We ran PBE0-D3(BJ)//ωB97X-D3(BJ) on the gas-phase oxidative addition Ir(EtCp)(CO) + H2O → IrH(EtCp)(OH)(CO) (remark: the same calculation in ωB97M-V missed its lab check on activation energies; strong spin-orbit coupling is left out) and found that its activation enthalpy at 298 K (from separated reactants, triplet path) is 116.5 kJ/mol.

We ran PBE0-D3(BJ)//ωB97X-D3(BJ) on the gas-phase reaction of Ga(C2H5)3 with CH3C(O)OH to form Ga(CH3C(O)O)(C2H5)2 by proton transfer and C2H6 elimination (remark: the same calculation in ωB97M-V missed its lab check on activation energies) and found that its activation enthalpy at 298 K (from separated reactants, singlet path) is -45.2 kJ/mol.